Computed values

Formula; Symmetry; Method; Calculated band gap [eV]
sodium thallium fluoride NaTl3F6; Fm-3m, cubic; hybrid DFT (HSE06); 4.9
sodium mercury fluoride Na3HgF7; Cm, monoclinic; hybrid DFT (HSE06); 0.9
C4H12AlN; P21/c; hybrid DFT (HSE06); 6.5
Sr-Ga-Al compound Sr6GaAl2; Immm, orthorhombic; DFT (r2SCAN); 0.0
Mg2Cd3Se5; I-4m2; hybrid DFT (HSE06); 2.2
La3PtN; Pnma; DFT (r2SCAN); 0.0
strontium selenate; Cmce, orthorhombic; hybrid DFT (HSE06); 5.9
cesium potassium copper chloride Cs3KCu2Cl6; P-3m1, trigonal; hybrid DFT (HSE06); 3.7
palladium chromium telluride PdCrTe6; P-1, triclinic; hybrid DFT (HSE06); 0.0
KO7SeV2; Pnma, orthorhombic; hybrid DFT (HSE06); 3.4
iron gallium fluoride FeGaF5; Immm, orthorhombic; hybrid DFT (HSE06); 3.8
Zr-Co-Bi compound Zr4CoBi; P21/m, monoclinic; DFT (r2SCAN); 0.0